First-principles data

Within DD-PBE0 on HSE06 geometries, an O vacancy in rutile O2Ti (charge 0, spin 1, about C1 symmetry, nucleus: Ti with 6 O at 2.00 to 2.03 Å, with the most spin) (remark: hardly checked against measurements for such a metal; much of the isotropic part may be the PAW potential's error; the orbital term is left out, and may be large) is found to have an isotropic ⁴⁷Ti hyperfine coupling a of 11.0 MHz.